First-principles data

- triclinic RuSb₂Te (space group P1̄): r2SCAN meta-GGA heat of formation -0.3 eV atom⁻¹
- Cu2V4O11 (space group C2/m): r²SCAN+rVV10 heat of formation -2.2 eV atom⁻¹
- monoclinic FeK₂Li₃O₄ (space group P2₁/c): r2SCAN meta-GGA heat of formation -1.8 eV atom⁻¹
- orthorhombic ILaSe (space group Pmmn): GGA-PBE heat of formation -1.8 eV atom⁻¹
- hexagonal CeGe₃V (space group P6₃/mmc): r2SCAN meta-GGA heat of formation -0.6 eV atom⁻¹
- trigonal Cs₂NiSb₂ (space group P3₁21): r2SCAN meta-GGA heat of formation -0.3 eV atom⁻¹
- cubic Cl₆PbRb₂ (space group Fm3̄m): r²SCAN+rVV10 heat of formation -1.6 eV atom⁻¹; vs experimental value: formation enthalpy = -1293 kJ/mol (single crystal, 298 K)
- D024 Pt₃Zr (space group P6₃/mmc): GGA-PBE heat of formation -1.0 eV atom⁻¹; vs experimental value: formation enthalpy = -552 kJ/mol (298 K)